First-principles data

crystal & symmetry & method & remark & highest zone-center phonon frequency [cm⁻¹] \\
\hline
SrCa3Li2 & P4mm & PET-MAD-S 1.6 (machine-learned potential) & without LO-TO splitting & 255 \\